DFT-PBEsol predicts that the band of the symmetric N-C stretch of CH3 bonded to N (mixed with the torsion of OH bonded to Si; Si-O stretch of OH bonded to Si; the lower in wavenumber of 2 such; one mode per cell) at the reacting site after the step O-H* + SiMe2(NMe2)2 → O-SiMe(NMe2)2* + CH4 on α-cristobalite SiO2(101) with 4.9 single silanols per nm² (1.6 nm² cell) (remark: such values missed their lab check in r2SCAN+rVV10; the product may have lower forms) has a harmonic normal-mode frequency of 945 cm-1.

PBEsol on rescaled r2SCAN geometries predicts that an isolated [001] wire in vacuum, 0.82 nm in diameter, of HfSi₂ (hafnium disilicide) (Cmcm, #63) (Hf₄Si₈ per period, 12 atoms in total) (remark: functionals differ widely on its moments) has a highest atom-resolved magnetic moment of 0.00 μB.

rev-vdW-DF2 gives RuF4 adsorbed on Al/Ru-terminated RuAl(110) (remark: this method missed its lab check; some starts fell apart, so it may be short-lived) an adsorption energy E_ads (negative = bound) of -5.24 eV and a formation energy E_f with respect to solid ruthenium and gaseous HF and H₂ of -1.17 eV.

PBE0-D3(BJ)/SMD//B3LYP-D4 predicts that the aqueous Si-N bond-breaking etch reaction between two HF molecules and the Si(NHSiH₃)(OH)₂-NHSiH₃ cluster model of SiN_x (explicit solvation by 3 extra waters, 1 molar etchant in preassociated form, associative channel) (remark: this method missed its lab check; the change with temperature is unreliable; ωB97M-V's Si-N barriers are far below those from measured etch rates) has a log10 of the Eyring rate constant per bond (s⁻¹) at 80 °C and 1 M preassociated etchant of 4.0.

PBEsol ΔSCF on r2SCAN+rVV10 geometries predicts that a surface Al atom (bonded to 8 Al, and to O of the adsorbate; level with the adsorbate-free surface's top heavy atom; one of 2 alike) beside reacted dicobalt hexacarbonyl tert-butylacetylene (rearranged) on bare (111)-oriented aluminum surface (at a coverage of 0.91/nm²) (remark: its lab check passed, but had no case like this; other products may be lower) has an Al 2p3/2 core-level binding energy (CLBE, Fermi-level reference, aligned to one measured peak) of 73.10 eV and an Al 2p3/2 BE shift from the substrate signal of 0.46 eV.

transition-state theory on HSE06-D3(BJ)//r2SCAN+rVV10 with a CCSD(T) cluster correction predicts that the reaction SiH2Cl* + H* → SiH2* + HCl(g) (elimination from an adsorbed fragment; the group's Cl leaves with the other site's H) at two bonded surface atoms (Si-SiH2Cl and C-H) on otherwise H-covered 4H-SiC(11-20) (1.07 nm² cell) (remark: not checked against measurements; the reference surface relaxed to a lower form) has a base-10 logarithm of the rate constant in s⁻¹ for crossing the activation barrier at 1100 °C of -0.4, a base-10 logarithm of the rate constant in s⁻¹ for crossing the activation barrier at 1350 °C of 1.7 and a base-10 logarithm of the rate constant in s⁻¹ for crossing the activation barrier at 1600 °C of 3.3.

HISS predicts that an O vacancy near the interface of amorphous SiO₂ on monolayer MoS₂ (site in the amorphous SiO₂ film, 3.2 Å off interface 2, CN = 2 (Si)) (remark: one site in one model; shallow levels aren't counted) has a thermodynamically stable charge state over the entire 1L-MoS₂ band gap of 0.00 e.

DFT-PBEsol predicts that Cl diffusion along the coincident-site Cu(111)/Al₂O₃(0001) heterointerface (Al-terminated α-Al₂O₃) (domain-matched at 13:4 surface unit cells, 13.9° twist, Al₂O₃ carrying strains of -4.2% and -4.2%) (remark: the same calculation in r2SCAN missed its lab check; an idealized interface; the cell's two interfaces act on each other across the thin layer) has an energy of substitutional Cl relative to the lowest-energy Cl configuration there of 0.32 eV.

RPBE//r2SCAN+rVV10 gives the reaction O(surface) + 2 HF(g) → 2 F(surface) + H2O(g) on fluorinated anatase TiO₂(001) with 4.7 terminal F per nm², after replacement of 0.8 O per nm² by 2 F each (A = 1.28 nm² per surface cell) (remark: not checked against measurements; a rebuilt layer, which a real surface needn't reach) an average ΔE of reaction over the coverage range from zero to the present coverage of -0.85 eV.

RPBE on r2SCAN geometries predicts that K diffusion by exchange with a vacancy in Ti₂AlN (P6₃/mmc, #194) (substituting for Al, as a complex with a vacant Al site) (remark: the same calculation in r2SCAN missed its lab check; diffusion in real samples may be far faster) has a Q with thermal equilibrium vacancies (relative to bulk Al) of 3.28 eV.

r2SCAN+rVV10 predicts that the band of the bend of CH bonded to two C and Ru (mixed with the C-C stretch of CH bonded to two C and Ru; the highest in wavenumber of 4 such; one mode per cell) at the reacting site after the step O-H* + Ru(EtCp)(dmpd) → O-Ru(EtCp)* + Hdmpd (dmpd = 2,4-dimethylpentadienyl) on hydroxylated monoclinic HfO2(-111), with 2.3 terminal OH and 2.3 bridging OH per nm² (1.3 nm² cell) (remark: such values missed their lab check in r2SCAN+rVV10; the product may have lower forms) has a harmonic normal-mode frequency of 1478 cm-1.

DFT-r2SCAN gives the (01-12) surface of TiSi2 (P6222) (C40 structure, 15.3 Å slab, relaxed in the 1×1 cell, cut between atomic planes 0.44 Å apart, with 1 Si per cell outermost on one side and 2 Si per cell on the other, on the side cut with 1 Si per cell outermost, for the Ti atom 0.57 Å below the outermost atom) (remark: r2SCAN probably overstates the clean faces' magnetism) an outward displacement from the ideal bulk position of 0.00 Å, an in-plane displacement from the bulk position of 0.33 Å, a q_Bader of 1.11 e and a closest Ti-Si contact of 2.448 Å.

DFT-r2SCAN gives CoSi (cobalt monosilicide) (P2₁3, #198) (B20 structure, (001)[110] shear, other stresses relaxed) a shear stress (true) at 1.4% applied shear strain of 1.90 GPa, a shear stress (true) at 3.5% applied shear strain of 4.71 GPa, a shear stress (true) at 7% applied shear strain of 9.26 GPa, a shear stress (true) at 10.5% applied shear strain of 13.5 GPa, a shear stress (true) at 14% applied shear strain of 17.2 GPa and a shear stress (true) at 17.5% applied shear strain of 20.3 GPa.

DFT-HSE06 predicts that Ge-doped tetragonal Hf₀.₇₅Zr₀.₂₅O₂ (P42/nmc) with 6.25% of the cation sites substituted (0 GPa, Hf₂₃Zr₇Ge₂O₆₄ quasirandom supercell, single configuration) (remark: the same calculation in r2SCAN+rVV10 missed its lab check; the tetragonal cell is distorted, and is tetragonal only on average; the cell is held, and may deform if free) has a mean strain-clamped static permittivity, electronic plus ionic of 41.9, a smallest principal static relative permittivity, strain-clamped of 18.9, a second-largest principal static permittivity at constant strain of 46.0 and a maximum principal value of the clamped static dielectric tensor (constant strain) of 60.7.

LAK on r2SCAN geometries predicts that an O atom (bonded to 1 In, 1 Ga and 1 Zn; 2.84 Å from the defect) at interstitial H (charge -1; as H on metal; nearest metals In at 1.7 Å, Zn at 2.7 Å, Zn at 2.9 Å, Ga at 3.3 Å and Ga at 3.8 Å) in amorphous In-Ga-Zn oxide (In:Ga:Zn = 2:3:1) (remark: such values missed their lab check; a learned potential made the glass; usually not the lowest form at this charge; includes a lasting rearrangement of the glass) has an oxygen-17 quadrupolar coupling C_Q of 4.01 MHz.

r2SCAN on HSE06 geometries predicts that Bi at the Ga position in β-gallium(III) oxide (C2/m, #12) (charge +1, spin 1/2, on the Ga site with 6 O at a mean 2.00 Å, about Cs symmetry, nucleus: O with 3 Ga at 1.89 to 2.13 Å and 1 Bi at 2.20 Å, 2.2 Å from the atom with the most spin) (remark: the sign means little, as η is near 1) has a quadrupolar coupling constant χ of oxygen-17 of -1.75 MHz.